First-principles data

Ir2Pd2GeSi3 in Pm was studied in DFT-PBEsol, where its average nearest-neighbor distance at the 10-coordinate Ir site equals 2.629 Å.
Within DFT-PBE, IrCu3Al8 in C2 is found to have an average nearest-neighbor distance at the 10-coordinate Ir site of 2.578 Å.